Formula	Space group	Case	Method	Result
ScAlN2	R-3m	+2% uniaxial strain along [11-20]	DFT (PBEsol)	lowest zone-center optical phonon frequency (negative if imaginary) 204.3 cm^-1
monoclinic YSc<sub>2</sub>N<sub>3</sub>	C2/m	(001) in-plane biaxial strain of +1.5%	r2SCAN meta-GGA	lowest zone-center optical phonon frequency (negative if imaginary) 147.1 cm^-1
tetragonal TaCu<sub>2</sub>Al	P4mm	-	r2SCAN meta-GGA	lowest zone-center optical phonon frequency (negative if imaginary) 126.5 cm^-1
Zn6S2Se3Te	P3m1	-	Stillinger-Weber (force field)	lowest zone-center optical phonon frequency (negative if imaginary) 39.31 cm^-1
half-Heusler HfNiSi	-	at a pressure of 4 GPa	r2SCAN meta-GGA	lowest zone-center optical phonon frequency (negative if imaginary) 252.7 cm^-1
ZrSSe	-	sheet	PET-MAD-S 1.6 (machine-learned potential)	lowest zone-center optical phonon frequency (negative if imaginary) 56.53 cm^-1
YGaN2	P3m1	-	PET-OMAD-S (machine-learned potential)	lowest zone-center optical phonon frequency (negative if imaginary) 26.51 cm^-1
Na2SiMoO6	R-3	-	PET-OMAD-S (machine-learned potential)	lowest zone-center optical phonon frequency (negative if imaginary) 87.26 cm^-1
monoclinic InSe	-	(001) in-plane biaxial strain of +3.6%	PET-MAD-S 1.6+D3(BJ) (machine-learned potential)	lowest zone-center optical phonon frequency (negative if imaginary) 54.53 cm^-1
trigonal ReSSe	P-3m1	-	PBE+D3(BJ)	lowest zone-center optical phonon frequency (negative if imaginary) 24.25 cm^-1
delta′-NbN	-	-	PET-OMAD-S (machine-learned potential)	lowest zone-center optical phonon frequency (negative if imaginary) 182.5 cm^-1
Ge2SSe3	C2	-1.6% uniaxial strain along [001]	DFT (PBE)	lowest zone-center optical phonon frequency (negative if imaginary) 46.81 cm^-1; average ε<sub>∞</sub> 6.892; directionally averaged long-wavelength refractive index 2.625
HfWN2	P-6m2	-	MACE-MPA-0 (machine-learned potential)	lowest zone-center optical phonon frequency (negative if imaginary) 87.20 cm^-1
tetragonal ScBiAl<sub>2</sub>O<sub>6</sub>	P4/mmm	-	DFT-LDA	lowest zone-center optical phonon frequency (negative if imaginary) -258.2 cm^-1
hcp Cu	P63/mmc	-	GFN1-xTB (tight binding)	lowest zone-center optical phonon frequency (negative if imaginary) 65.57 cm^-1
orthorhombic HfTa<sub>2</sub>NbSi<sub>4</sub>	Pmm2	-	PET-MAD-S 1.6 (machine-learned potential)	lowest zone-center optical phonon frequency (negative if imaginary) -101.7 cm^-1